With B2GP-PLYP-D3(BJ)//ωB97X-D3(BJ), we obtain for the gas-phase dissociation MoCl4(OiPr) → MoCl3(OiPr) + Cl (remark: not checked against measurements) a bond dissociation energy at 0 K of 2.59 eV.

With ωB97M-V//ωB97X-D3(BJ), we obtain for the gas-phase dissociation MoCpH(CO)2 → MoCp(CO)2 + H (remark: not checked against measurements; a ground state's spin is unsure) a bond dissociation energy at 0 K of 2.72 eV.